Simulation summary

| formula | system | theory | remark | result |
|---|---|---|---|---|
| substitutional S at the Ru site of the Σ5 (310)[001] symmetric tilt grain boundary in CsCl-type RuAl | one solute atom per 0.84 nm² | DFT (PBEsol) | not checked against measurements | segregation energy from a substitutional site in bulk RuAl (negative if bound) (most stable site) -2.45 eV |
| P substituting for Al at the coincidence interface of RuAl(110) with Ti-terminated TiN(111) | one solute atom per 1.64 nm², matched at 13:21 surface cells, rotated by 11.3°, TiN strained by 1.7% and -1.2% | RPBE | not checked against measurements; an idealized interface, with no sites tried inside the TiN | segregation energy from a substitutional site in bulk RuAl (negative if bound) (most stable site) -0.69 eV |
| Ru substituting for Al at the metastable form of the coincidence interface of RuAl(110) with O-terminated α-quartz SiO2(0001) | one antisite atom per 1.26 nm², matched at 10:6 surface cells, rotated by 0°, SiO2 strained by 1.1% and -1% | RPBE | not checked against measurements; an idealized interface, with no sites tried inside the SiO2; the partner has distorted; the clean interface may be only metastable; the host has moments that may be an artifact; the interface was relaxed in a higher electronic state | segregation energy from a substitutional site in bulk RuAl (negative if bound) (most stable site) -0.62 eV |
| Si substituting for Ru at the coincidence interface of RuAl(110) with Si-terminated 3C-SiC(111) | substituting for Ru 3.2 Å from the interface plane, one solute atom per 1.64 nm², matched at 13:20 surface cells, rotated by 16.1°, SiC strained by 0.8% and -1.3% | r2SCAN meta-GGA | not checked against measurements; an idealized interface, with no sites tried inside the SiC; the host has moments that may be an artifact | segregation energy from a substitutional site in bulk RuAl (negative if bound) -0.43 eV |